First-principles data

PBEsol+D3(BJ) gives a tellurium-for-bromine substitution in Ba2F2BrI (P4mm) (sublattice concentration 1/4) a computed width of the largest electronic gap close to EF of 3.584 eV and a computed HOMO-LUMO energy gap ΔEHL of 0.093 eV.